Calculated properties

compound & symmetry & system & lab value & method & remark & result \\
\hline
trigonal VNbC & P3m1 & - & - & PET-OMat-S (machine-learned potential) & - & V/N 12.6 A^3/atom \\
wurtzite CdO (11$\bar{2}$0) surface & P6$_3$mc & 3.6 Å film & - & HSE03 & - & E$_{vac}$ − E$_{CBM}$ 4.47 eV \\
wurtzite InN & P63mc & (11-20) surface, 7.2 Å film & - & GGA-PBE & - & average nearest-neighbor distance ⟨d$_{NN}$⟩ 2.118 Å; geometric slab thickness excluding atomic radii 5.448 Å; shortest interatomic distance 2.080 Å \\
trigonal PtS$_2$ & P$\bar{3}$m1 & two-dimensional crystal, 2 layers & - & PET-OMat-S+D3(BJ) (machine-learned potential) & - & energy of cleavage 0.63 J m⁻² \\
NbMo3Se8 & Pmm2 & neutral Mo vacancy (site 3 of 3), 24-atom cell & - & PBE+D3(BJ) & - & average DOS within approximately ±0.4 eV of the Fermi level 0.638 states/eV per atom \\
rhombohedral ZnCdTe$_2$ (11$\bar{2}$0) surface & R3m & 6.6 Å film & - & PBE0@PBE & - & computed E$_g$ 2.95 eV \\
monoclinic Sn$_2$CdMgSi$_4$O$_{12}$ & C2 & - & - & r²SCAN & - & m$_e$* 0.82 mₑ \\
trigonal Hg$_2$SSe (11$\bar{2}$0) surface & P3m1 & 6.4 Å film & - & PBE+D3 & - & IP 5.66 eV \\
rhombohedral LiNa$_3$I$_4$ & R$\bar{3}$m & - & - & GGA-PBE & - & length of lattice vector a 4.517 Å; length of lattice vector c 44.65 Å; density 3.686 g/cm³; average nearest-neighbor distance ⟨d$_{NN}$⟩ 3.184 Å; shortest interatomic distance 3.094 Å \\
YSc2InN4 & I4/mmm & - & - & GGA-PBEsol & - & V/N 12.4 A^3/atom \\
rhombohedral Zn$_2$SSe & R3m & neutral vacancy on the Se sublattice (V$_{\mathrm{Se}}$), 28-atom cell & - & mBJ & - & computed width of the largest electronic gap close to E$_F$ 3.059 eV; computed highest occupied to lowest unoccupied eigenvalue gap 3.059 eV \\
monoclinic Cd$_2$Au$_3$ (001) surface & C2/m & 4.7 Å film & - & GGA-PBE & doubtful: the k-mesh, or the interpolation on it, may be too coarse & average DOS within approximately ±0.2 eV of the Fermi level 0.263 states/eV per atom \\
rhombohedral InGaAsBi & R3m & - & - & GGA-PBEsol & - & density 6.461 g/cm³; average nearest-neighbor distance ⟨d$_{NN}$⟩ 2.625 Å; length of lattice vector a 4.407 Å; length of lattice vector c 85.89 Å; mean bond length at the As site for 4-fold coordination 2.610 Å \\
rhombohedral CdMgSe$_2$ & R3m & - & - & GGA-PBE & - & computed lowest direct band-gap energy E$_{dir}$ 1.259 eV \\
trigonal GaIn$_2$SeS$_3$ & P3m1 & Sb at the In position (Sb$_{\mathrm{In}}$) (6-fold site), 1 in 8 & - & DFT-LDA & - & average DOS within approximately ±0.4 eV of the Fermi level 0.392 states/eV per atom \\
fluorite-type NiSi$_2$ (111) surface & - & 12.6 Å film & NiSi2 (Fm-3m): work function = 5.03 eV & GGA-PBEsol & - & work function 4.65 eV \\
monoclinic Al$_4$ZrBaSi$_3$Ge & Pm & - & - & RPBE & doubtful: it includes the strain energy of another functional's geometry & mixing energy relative to BaZrAl$_4$Ge$_4$ and BaZrAl$_4$Si$_4$ in the P2/m structure 2.619 meV per atom \\
hexagonal RhLi & P$\bar{6}$m2 & neutral vacancy on the Li sublattice (V$_{\mathrm{Li}}$), 36-atom cell, Li-rich & - & GGA-PBEsol & - & E$_{form}$ 1.51 eV \\
cubic AuPt$_7$ & Fm$\bar{3}$m & - & - & r²SCAN & - & formation enthalpy 0.03 eV/atom \\
tetragonal Al$_2$NiRu & P4/mmm & - & - & SCAN & - & average DOS within approximately ±0.4 eV of the Fermi level 0.346 states/eV per atom \\
trigonal Cu$_6$SeS$_5$ & P3m1 & neutral vacancy on the Cu sublattice (V$_{\mathrm{Cu}}$) (site 1 of 6), 36-atom cell, from the pure elements & - & vdW-DF-cx & doubtful: it includes the strain energy of another functional's geometry & E$_{form}$ 0.31 eV \\
Mn5Si3-type Y$_5$Si$_3$ & - & Bi at the Si position (Bi$_{\mathrm{Si}}$), 16.7% Bi & - & AM05 & - & average DOS within approximately ±0.4 eV of the Fermi level 0.690 states/eV per atom \\
Ca2Ta2O7 & Fd-3m & - & - & PBE0 & - & computed E$_g$ 4.44 eV \\
BaSe2 & C2/c & (010) surface, 9.6 Å film & - & DFT-LDA & - & E$_{vac}$ − E$_{CBM}$ 3.48 eV \\
tetragonal Si$_5$C$_2$Ge$_3$ & I$\bar{4}$m2 & - & - & MACE-MPA-0 (machine-learned potential) & doubtful: it relaxed to a cell whose proportions differ from the given one's by over 8% & C$_{44}$ 50.10 GPa \\
Zn2STe & P3m1 & (11-20) surface, 6.1 Å film & - & HSE06@PBE & - & E$_{vac}$ − E$_{CBM}$ 3.20 eV \\
ordered GaAl$_{0.5}$In$_{0.5}$O$_3$ & R3 & - & - & rSCAN & doubtful: it includes the strain energy of another functional's geometry & formation enthalpy -2.28 eV/atom \\
In2GaNAs2 & Imm2 & (100) surface, 5.9 Å film & - & WC & - & IP 4.83 eV \\
ThCr2Si2-type Co$_2$SrP$_2$ (101) surface & - & 7.1 Å film & - & GGA-PBEsol & - & E$_{surf}$ 1.29 J m⁻² \\
alpha-TiO (010) surface & C2/m & 6.1 Å film & - & DFT-LDA & - & E$_{surf}$ 1.56 J m⁻² \\
theta-Al$_2$O$_3$ (001) surface & - & 10.9 Å film & - & DFT-LDA & - & IP 6.90 eV \\
trigonal LuF$_3$ & P$\bar{3}$c1 & neutral vacancy on the Lu sublattice (V$_{\mathrm{Lu}}$), 24-atom cell & - & GGA-PBE & doubtful & M$_{tot}$ per cell 2.164 μB; largest local spin magnetic moment μ$_{spin}$ 0.526 μB \\